First-principles data

Crystal, Symmetry, Theory, Remark, FeCo2B4–VCo2B4 mixing energy (Immm endmembers as reference) [meV atom⁻¹]
B8 Co4 Fe1 V1, #12, r2SCAN+rVV10, doubtful: it includes the strain energy of another functional's geometry, 5.317